Simulation summary

Compound, System, Theory, Remark, Result
α-cristobalite SiO2(101) slab terminated by 2.4 Me3SiO and 2.4 OH groups per nm² of surface, "N atom (in a molecule with no bond to the surface; bonded to 2 H and N) of intact adsorbed N2H4, surface coverage 0.61 nm⁻²", PBEsol ΔSCF on r2SCAN+rVV10 geometries, not checked against measurements; one of several forms of this termination, core-level N 1s binding-energy shift (relative to N bonded to 2 H and N in gaseous N2H4) -1.38 eV
CaF2(111), "reaction Ca* + F* + HNMe2(g) → Ca(NMe2)* + HF(g) at a top Ca atom (originally bonded to 7 F), surface unit cell of 1.52 nm²", ωB97M-V//r2SCAN+rVV10, not checked against measurements, reaction energy of the ligand's uptake 2.21 eV